Simulation summary

| formula | space group | system | method | remark | average DOS within approximately ±0.4 eV of the Fermi level [states/eV per atom] |
|---|---|---|---|---|---|
| As1 Hf1 Sb1 Zr1 | P-3m1, no. 164 | Si_As center (next to 6 Zr), substituted fraction x = 1/8 | DFT (LDA) | - | 0.356 |
| Mg7PbGe4 | Imm2 | middle pair | r2SCAN-L | doubtful | 0.273 |
| TaNb4Ti2C7 (tantalum niobium titanium carbide) | R-3m, no. 166 | - | HLE17 | - | 0.360 |
| Ti8Al intermetallic | I4/mmm, no. 139 | Hf_Ti center (next to 2 Al and 10 Ti), substituted fraction x = 1/24 | r2SCAN+SOC | - | 1.216 |